Computed values

At the r²SCAN+rVV10 level, a surface Ge atom (bonded to H and 3 Ge; 2.8 Å below the adsorbate-free surface's top heavy atom) beside reacted F2 (split into 2 × F (on Si)) on Si0.5Ge0.5(100), with OH on each dimer's Si and H on its Ge, on alternate sides of the row (coverage 0.82 per nm²) (remark: one random arrangement of the alloy; other products may be lower) shows a Ge–H bond length of 1.52 Å, a shortest Ge–Ge bond length of 2.41 Å and a longest Ge–Ge bond length of 2.42 Å.